compound & symmetry & system & theory & remark & result \\
\hline
intermetallic CoNi4Ru2Al4 & P3m1, no. 156 & - & HSE06 hybrid DFT & - & density of states within about 0.4 eV of the Fermi energy 0.280 states/eV per atom; spin polarization ratio near the Fermi energy -10.95 %; maximum local spin moment 1.674 Bohr magnetons \\
Pd2Rh2SbAs & P4mm, no. 99 & under uniaxial strain of +1% in the [110] direction & DFT (PBEsol) & - & density of states within about 0.2 eV of the Fermi energy 0.157 states/eV per atom; E_strain 0.933 meV per atom; longitudinal stress in uniaxial tension (+) or compression (−) 1.795 GPa \\
Ti2N2O & P-3m1, no. 164 & - & DFT-LDA & doubtful: it includes the strain energy of another functional's geometry & formation energy -2.12 eV atom⁻¹ \\
GaTi4C2Se & P-6m2, no. 187 & - & HSE06 hybrid DFT & - & atomic volume 13.3 Å³/atom \\
intermetallic V11Co & Immm, no. 71 & under uniaxial strain of -1.2% in the [001] direction & MEAM (force field) & - & E_strain 0.851 meV per atom; longitudinal stress in uniaxial tension (+) or compression (−) -1.673 GPa \\
intermetallic YNiIn & C2/m, no. 12 & - & r²SCAN+rVV10 & - & density of states within about 0.2 eV of the Fermi energy 0.608 states/eV per atom \\
tetrabromogermane (GeBr4) & C2/c, no. 15 & at p = 8 GPa & rVV10 & doubtful & mh* (harmonic average over directions) 0.566 mₑ \\
MgIn2O4 & Cmce & - & DD-RSH-CAM & - & computed E_gap 3.06 eV \\